| crystal | symmetry | theory | calculated energy band gap [eV] | experimental value |
|---|---|---|---|---|
| BaInAlSe4 | P4/nbm | hybrid DFT (HSE06) | 2.59 | - |
| Sr8Bi11TaO38 | P2 | r2SCANh | 1.64 | - |
| molybdenum monoboride | P6̄m2 | DFT (r2SCAN) | 0.00 | MoB (phase not stated): band gap 0 eV (a metal, no gap) |
| Sb₂SiTe₄ | R3̄m | HSE06 with spin-orbit coupling | 0.10 | - |
| CdSc2Se4 | Fd-3m | hybrid DFT (HSE06) | 1.35 | - |
| Mg₃NiO₄ | Pm3̄m | hybrid DFT (HSE06) | 5.09 | - |
| CdInSbTe | R3m | hybrid DFT (HSE06) | 0.81 | - |
| CaPdF₄ | I4/mcm | PBE0 | 4.29 | - |
| strontium fluorovanadate | P6₃/m | hybrid DFT (HSE06) | 5.67 | - |
| ZnInAlO₄ | Cmcm | PBE0 | 4.08 | - |
| chalcopyrite InGaP₂ | - | an optimally tuned hybrid with spin-orbit coupling | 1.95 | InGaP2 (phase not stated): band gap 1.83 eV (p-type) |
| Pb7Ti8GeO32 | Fmm2 | hybrid DFT (HSE06) | 2.72 | - |